Computed values

## Ag4CuPd5 in #38
SevenNet-0 (machine-learned potential) results
formation energy: -0.05 eV/atom

## CuGe3As4(010) slab in #31, film thickness 13.3 Å
HSE06 results
work function: 4.97 eV

## Ni8Al in #139
r2SCAN results
remark: doubtful: it includes the strain energy of another functional's geometry
formation energy: -0.17 eV/atom

## AgZn3InS5 in P1, Bi substituting for S (site 2 of 10), 1 in 20
vdW-DF2 results
remark: doubtful: it includes the strain energy of another functional's geometry
substitution energy: 3.14 eV

## monoclinic AlNbO4 in C2/m, Ta substituting for Al, 1 in 6
r2SCAN results
lattice constant a: 12.25 Å
lattice constant b: 3.794 Å
lattice constant c: 6.573 Å
mean distance from the doped site to its 6 nearest neighbours: 1.994 Å
change in volume per atom: 3.108 %

## niggliite (PtSn), Si-for-Sn substitution, 1 out of 24
vdW-DF2 results
substitution energy: 0.37 eV

## Zn2SeTe in #156, Sb-for-Te substitution (site 3 of 4), 1 out of 12
SevenNet-0+D3(BJ) (machine-learned potential) results
substitution energy: 0.92 eV

## BaYAuTe3 in #63
r2SCAN results
density: 6.898 g/cm³
mean distance to the nearest neighbour: 2.953 Å
lattice constant a: 4.483 Å
lattice constant b: 15.06 Å
lattice constant c: 11.49 Å
mean distance from Au to its 4 nearest neighbours: 2.791 Å

## Cs2LaAgI6, (10-10) film, about 7 Å thick, with Br for the outermost I
PBEsol results
ionization potential: 5.15 eV

## Bi4Sb2SeTe8 in #156
AK13 results
theoretical widest gap near the Fermi level: 0.712 eV
theoretical gap between filled and empty levels: 0.712 eV

## Na5HCl4 in R-3m
HSE06 results
volume: 21.1 Å³/atom

## MgZn3C4N8 in #5
PET-OMat-S (machine-learned potential) results
bulk modulus: 67 GPa